Calculated properties

With ωB97M-V//ωB97X-D3(BJ), we obtain for gaseous NHMe (name: methylaminyl radical) (remark: not checked against measurements; spin-contaminated) a vertical ionization potential of 10.42 eV. With rev-vdW-DF2 with HSE06 band edges, we obtain for selenium-site sulfur in zinc-blende ZnSe (Δμi = 0 for all elements, relative to the elemental phases) (remark: not checked against measurements) a midgap formation energy of -0.30 eV and a stable charge state q at midgap EF of 0.00 e. With r²SCAN+rVV10, we obtain for an isolated slab with 6 metal-atom layers built from bulk antipolar Pbca HfO2 in the (100) orientation (indexing cell 10.0 Å × 5.2 Å × 5.0 Å, HCl uptake of 1 per 26 Å² per side) (remark: not checked against measurements; sensitive to the arrangement of H) an unsigned vacuum potential jump ΔV_vac between opposite faces of 0.00 eV and a change in ionization potential relative to the bare film (from the bulk VBM, averaged over both surfaces) of 0.67 eV. Calculations on the initial uptake of tetraisopropoxohafnium after the inhibitor aniline (100 Pa; a full layer wherever it stays) on bare W(110) versus amorphous Si3N4 with 4.3 NH2 and 4.3 NH per nm² (precursor at 10 Pa) with transition-state theory on r²SCAN+rVV10 (no better than guessing on published processes) (remark: this method missed its lab check on sticking probabilities; first steps on ideal surfaces, not a film's selectivity; one patch of a glass that a learned potential made; the slab has a lower form; this approach missed its lab check on selectivity; uptake on W(110) may be too high) yield a log10 of the uptake rate ratio of W(110) to Si3N4 at 150 °C of 0.0, a log10 of the uptake rate ratio of W(110) to Si3N4 at 250 °C of 0.0 and a log10 of the uptake rate ratio of W(110) to Si3N4 at 350 °C of 0.5. Calculations on (001)-oriented polar orthorhombic Hf0.5Zr0.5O2 (space group Pca2_1) between short-circuited (110)-oriented molybdenum electrodes (8 cation planes thick, ordered alloy, at -2% biaxial strain, bcc Mo strained to fit the film, abrupt single-domain model, polarization counted from cubic fluorite, planes counted from the interface that the polarization points away from) with r²SCAN+rVV10 (remark: not checked against measurements) yield a local density of states at the Fermi energy in cation plane 1 of 0.085 per eV per cation, a local density of states at the Fermi energy in cation plane 2 of 0.0046 per eV per cation, a local density of states at the Fermi energy in cation plane 3 of 0.00023 per eV per cation, a local density of states at the Fermi energy in cation plane 4 of 1.7e-05 per eV per cation, a local density of states at the Fermi energy in cation plane 5 of 4e-05 per eV per cation and a local density of states at the Fermi energy in cation plane 6 of 0.00056 per eV per cation. With r²SCAN + transition-state theory, we obtain for oxygen vacancy in low-density amorphous InGaZnO4 (5.53 g/cm³) (168-atom model no. 7) (remark: a learned potential made the glass; not checked against measurements) a trap-limited defect diffusivity at 100 °C as log10(D in cm²/s), EF at the CBM, trapping in charge state 0 of -23.1, a trap-limited defect diffusivity at 200 °C as log10(D in cm²/s), EF at the CBM, trapping in charge state 0 of -18.5, a trap-limited defect diffusivity at 300 °C as log10(D in cm²/s), EF at the CBM, trapping in charge state 0 of -15.5 and a trap-limited defect diffusivity at 400 °C as log10(D in cm²/s), EF at the CBM, trapping in charge state 0 of -13.4. Calculations on Si nitride Si-N bond cleavage by H2F3⁻ (Si(OH)3-N(SiH3)2 cluster, aqueous phase) (extra explicit waters: 3, etchant: 1 M, mechanism: associative) with LC-ωPBE-D3(BJ)/SMD//B3LYP-D4 (remark: this method missed its lab check) yield a relative Gibbs energy of the post-reaction complex (25 °C, separated reactants as zero) of -13.2 kJ/mol. With DD-PBE0, we obtain for N occupying the oxygen site in amorphous 3:1:2 In-Ga-Zn oxide (O site with Ga–O = 1.95 Å and In–O = 2.08, 2.19, 2.27 Å before defect formation) (remark: a learned potential made the glass; not checked against measurements, and a related check on crystals missed; one site in one model) an energy change on filling the oxygen vacancy from ½N2 (charge 0 before and -1 after, Fermi level at the conduction band edge, negative if favourable) of 0.53 eV and an energy change on filling the oxygen vacancy from ½N2 (charge +2 before and -1 after, Fermi level at the conduction band edge, negative if favourable) of -1.47 eV. With optB88-vdW//r²SCAN+rVV10, we obtain for H2 adsorbed on amorphous WO3 with 4.1 OH per nm² (a model of tungsten's native oxide), carrying the product of Mo(CO)6 → Mo(CO)5* + CO (1.46 nm² cell) (remark: not checked against measurements; one patch of a glass that a learned potential made; the precursor's own reaction is doubtful) an E_ads of the molecule (negative = bound) of -0.15 eV. Calculations on one Ti atom on free-standing monolayer 1T-TiS2 with two S vacancies, one in each face and as close as they can be with HSE06+rVV10 on r²SCAN+rVV10 geometries (remark: not checked against measurements; the empty opening is metastable; a trap on the path costs more to leave) yield a cross-layer diffusion barrier starting at the landing site of 0.55 eV. Calculations on the gas-phase ligand exchange Al(CH3CH(CH3)O)(CH3)2 + Zn(C2H5)2 → Al(C2H5)(CH3)2 + Zn(CH3CH(CH3)O)(C2H5) with collision-limit rate theory on ωB97M-V//ωB97X-D3(BJ) (remark: not checked against measurements; no saddle was found, and the real rate may be far lower) yield an upper bound on log10(reaction probability per collision) at 100 °C (high-pressure limit) of -10.8, an upper bound on log10(reaction probability per collision) at 200 °C (high-pressure limit) of -8.4, an upper bound on log10(reaction probability per collision) at 300 °C (high-pressure limit) of -6.9 and an upper bound on log10(reaction probability per collision) at 400 °C (high-pressure limit) of -5.9. With RPBE, we obtain for the Σ11 (113)[1-10] symmetric tilt grain boundary in bcc Fe (remark: not checked against measurements) a separation work of 3.25 J m-2. With r²SCAN+rVV10 with HSE06 band edges, we obtain for interstitial Fe in 3R-MoS2 (space group R3m) (remark: a lower state may be missing; a charge may not be stable) a zero-phonon line energy E_ZPL for capture of a hole by the defect with charge 0 of 1.13 eV, a dFC (hole capture, initial charge state 0) of 0.49 eV and an emission linewidth at 300 K for hole capture by the 0 charge state of 0.39 eV. Calculations on a rutile TiO2 supercell (8 formula units) containing 1 oxygen vacancy and 2 Al substituting for Ti (most energetically favorable configuration examined, (110) film with +1% biaxial misfit strain, symmetry Cm, ideal rutile parent-cell axes a ≤ b) with PBEsol (remark: the same calculation in r2SCAN+rVV10 missed its lab check; r2SCAN+rVV10 missed a lab check of how strain shifts anatase's soft mode; undoped rutile TiO2 comes out much too soft) yield a wavenumber of the soft transverse optical phonon polarised along a of 234 cm^-1, a frequency of the soft mode polarized along b of 234 cm^-1, a soft-mode frequency (E ∥ c) of 109 cm^-1, a relative contribution of the soft mode to the lattice dielectric constant along a of 0.11, a soft-mode fraction of the ionic dielectric constant along b of 0.11 and a soft-mode fraction of the ionic dielectric constant along c of 0.81. Calculations on nitrogen-site silicon in wurtzite GaN (charge 0, spin 1/2, about C1 symmetry, nucleus: N with 4 Ga at 1.93 to 1.97 Å, 3.26 Å from the atom with the most spin) with HSE06 yield a smallest-magnitude principal value of the ¹⁴N hyperfine tensor of 8.03 MHz, a ¹⁴N HFC principal value Aii (second largest in magnitude) of 8.09 MHz, an A(¹⁴N) principal value (largest in magnitude) of 19.7 MHz and a core spin-polarisation contribution to the ¹⁴N Fermi contact term of -3.74 MHz. With r2SCAN, we obtain for interstitial O in amorphous In-Ga-Zn oxide (In:Ga:Zn = 3:2:1) (at a site where it rests at charge 0 as a peroxide ion, with O bonded to In at 2.35 Å, In at 2.38 Å, In at 2.44 Å, and O bonded to In at 2.13 Å, In at 2.17 Å, In at 2.43 Å) (remark: a learned potential made the glass; not checked against measurements, and a related check on crystals missed; the RPA puts such levels lower in energy; one site in one model) a (0/2-) level's depth below the conduction band minimum of 0.81 eV. Calculations on the reaction C2H3O2* + H2 → AcOH + H* at a full inhibitor layer of acetic acid (bound by AcOH → C2H3O2* + ½ H2; 7.4 per nm²) on clean W(110) (1.48 nm² periodic slab, gas held at 10 Pa) with transition-state theory on optB88-vdW//r²SCAN+rVV10 (remark: r2SCAN+rVV10 missed its lab check on layers' densities and losses; the loss may only thin the layer) yield a log10 of the site-normalised net rate (s⁻¹) at 150 °C, parallel reactions not considered of -18.1, a log10 of the site-normalised net rate (s⁻¹) at 250 °C, parallel reactions not considered of -14.0, a log10 of the site-normalised net rate (s⁻¹) at 350 °C, parallel reactions not considered of -11.2 and a log10 of the site-normalised net rate (s⁻¹) at 450 °C, parallel reactions not considered of -9.2. Calculations on B27 TiSi with r2SCAN (remark: not checked against measurements) yield a (ρ₀λ)_a, constant mean free path of 32.2 ×10⁻¹⁶ Ω m², a ρ₀λ product along b (constant mean free path approximation) of 29.6 ×10⁻¹⁶ Ω m², a ρλ along the c axis at constant λ of 31.9 ×10⁻¹⁶ Ω m² and a ρλ averaged over directions at constant λ of 31.2 ×10⁻¹⁶ Ω m². Calculations on a capacitor at V = 0 (film: wurtzite GaN (0001), both electrodes: TiC (111) with C termination) (8 cation planes thick, rock-salt TiC strained to fit the film, single domain, at the interface that the polarization points away from) with r²SCAN+rVV10 (remark: not checked against measurements; an interface reacted) yield a number of contacts per unit area between film N and electrode Ti atoms of 34.2 per nm², a closest N(film)···Ti(electrode) contact of 2.22 angstrom and an average N(film)–Ti(electrode) contact distance of 2.23 angstrom. With LAK on r²SCAN geometries, we obtain for an O atom (bonded to 4 In at 2.13 to 2.38 Å) in indium zinc oxide (amorphous, 2 In per 1 Zn) (sample 2, generated by quenching, no defect introduced) (remark: such values missed their lab check; a learned potential made the glass) a ¹⁷O quadrupolar coupling constant C_Q of 1.70 MHz. With r²SCAN+rVV10, we obtain for Hf0.5Zr0.5O2 in the polar orthorhombic Pca2_1 structure with Y replacing 6.25% and Sc replacing 6.25% of the cations, charge-balanced by vacancies on 3.12% of the O sites (zero stress, one Hf14Zr14Y2Sc2O62 special quasirandom structure (SQS)) (remark: not checked against measurements; the polar phase is strongly distorted) an arithmetic mean of the Voigt and Reuss bulk moduli of 199 GPa and a shear modulus (Voigt–Reuss–Hill average) of 81 GPa. Calculations on the ZrSe2 (top)/GaSe (bottom) bilayer with antiparallel orientation and AbbA BaC stacking (site order bottom to top, uppercase = anion, coherently strained layers) with rev-vdW-DF2 (remark: not checked against measurements; sensitive to the choice of valence shells) yield an interlayer separation measured between the facing planes of atoms of 3.197 angstrom. With LAK on r²SCAN geometries, we obtain for a Ga atom (bonded to 5 O at 1.85 to 2.11 Å) in amorphous In-Ga-Zn oxide (In:Ga:Zn = 2:2:1) (defect-free, quenched sample 4) (remark: such values missed their lab check; a learned potential made the glass) a C_Q (e²qQ/h) of ⁷¹Ga of -14.6 MHz. Calculations on (dimethylamino)trimethylsilane adsorbed on amorphous SiO2 with 4.1 OH per nm² (1.45 nm² cell) with transition-state theory on rev-vdW-DF2//r²SCAN+rVV10 (remark: not checked against measurements; one patch of a glass that a learned potential made; the slab has a lower form) yield a kB T² d ln k_des/dT for molecular desorption at 250 °C of 0.98 eV, a log10[k_des,mol (s⁻¹)] at 150 °C of 6.8, a log10[k_des,mol (s⁻¹)] at 250 °C of 9.0, a log10[k_des,mol (s⁻¹)] at 350 °C of 10.5 and a log10[k_des,mol (s⁻¹)] at 450 °C of 11.6.